Computed values

## ZrO2:Ca,Nb (3.12 and 6.25 cat%, respectively) in the monoclinic P21/c phase, fully relaxed, single Zr29Nb2CaO64 SQS
r²SCAN+rVV10 results
average bond length of Nb: 2.048 Å